DFT results

formula; symmetry; system; theory; remark; result; observed
tetragonal AlBSb2; P-4m2; point defect Ge_B, 1 in 8; LDA; doubtful; "M_tot per cell 0.226 Bohr magnetons; max. atomic spin moment ms 0.028 Bohr magnetons"; -
monoclinic Mn2V2O7; C2/m; neutral point defect Vac_Mn, 33-atom cell; HSE06; -; "calculated highest occupied to lowest unoccupied eigenvalue gap 0.419 eV; M_tot per cell 23 Bohr magnetons; max. atomic spin moment ms 3.984 Bohr magnetons"; -
monoclinic BiSb3Te6; Cm; atomically thin sheet, 2 layers; SevenNet-0+D3(BJ) (machine-learned potential); -; energy of cleavage 0.43 J/m²; -
corundum-type Rh2O3; -; point defect Ni_Rh, 1 in 16; vdW-DF-cx; -; "calculated largest energy gap near the Fermi level 0.375 eV; calculated highest occupied to lowest unoccupied eigenvalue gap 0.000 eV"; undoped Rh2O3 (Rh2O3-I, corundum, R-3c): optical gap = 1.22 eV (indirect, weak transition near 830 nm, reflectance)
PbSnSTe; R3m; neutral Pb vacancy, 28-atom cell, from the pure elements; PET-OMat-S (machine-learned potential); -; formation energy E_f 1.05 eV; -
tetragonal ordered Ge0.5Si0.5O2(110) surface; I41md; 8.6 Å film; PBE; -; conduction band minimum below the vacuum level 5.52 eV; -
InN; -; (10-10)-oriented film, about 12 Å thick; HSE06@PBE; -; calculated band gap Eg 0.70 eV; -
wurtzite InAs(11-20) surface; -; 12.9 Å film; PBE; -; ionization potential (IP) 4.94 eV; InAs (F-43m): ionisation energy = 5.42 eV